Calculated properties

We ran MACE-MPA-0 (machine-learned potential) on TaNbWSi6 (Fmm2, No. 42) and found that its min. optical phonon freq. at Γ (imag. as negative) is 117.7 cm-1.

We ran PET-OMAD-S (machine-learned potential) on BaAu3Si (R3m, No. 160) and found that its min. optical phonon freq. at Γ (imag. as negative) is 30.54 cm-1.

We ran EAM (force field) on MoPd2Au2 (P-3m1, No. 164) and found that its min. optical phonon freq. at Γ (imag. as negative) is 35.24 cm-1.

We ran DFT (PBEsol) on CaInN (P4/nmm, No. 129) and found that its min. optical phonon freq. at Γ (imag. as negative) is 105.0 cm-1.